DFT results

r²SCAN gives O on C's site with added H near the interface of SiO2 on 4H-SiC(11-20) (2.5 Å into the 4H-SiC from interface 1) (remark: one site in one model; this method missed its lab check) a C–H bond length in charge state +1 of 1.087 Å, a harmonic C-H stretching-mode wavenumber (q = +1) of 3126 cm^-1, an anharmonic C-H stretch wavenumber, charge state +1 of 3020 cm^-1, a harmonic C-D stretch wavenumber at charge state +1 of 2295 cm^-1 and an anharmonic fundamental C–²H stretch wavenumber, charge state +1 of 2237 cm^-1.